Calculated properties

r²SCAN on HSE06 geometries predicts that hafnium incorporated on the gallium sublattice in gallium(III) arsenide (GaAs) (charge 0, spin 1/2, about D2 symmetry, nucleus: As with 4 Ga at 2.45 to 2.46 Å, 6.2 Å from the atom with the most spin, mean of 4 alike) (remark: another electronic state than HSE06's; the isotropic part lacks core polarization; in a test radical the isotropic part was over 25% off the all-electron value) has a ⁷⁵As isotropic hyperfine coupling constant a_iso of 0.63 MHz and a ⁷⁵As anisotropic hyperfine constant b (A∥ = a + 2b) of 0.17 MHz.